With PET-MAD-S 1.6 (machine-learned potential), we obtain for CaScSeS (R3m) a bulk modulus B0 of 73 GPa.
Calculations on Pb6SnSe7 (I4/mmm) with PBE0+SOC yield a calculated Eg^dir of 0.466 eV.
Calculations on dilanthanum triselenide (Pnma) with N12 yield a mean atomic volume of 27.3 Å3/atom.
Calculations on δ-Pd2Al3 with HSE yield an electronic DOS in a window of about ±0.2 eV centered on the Fermi energy of 0.206 states/eV per atom.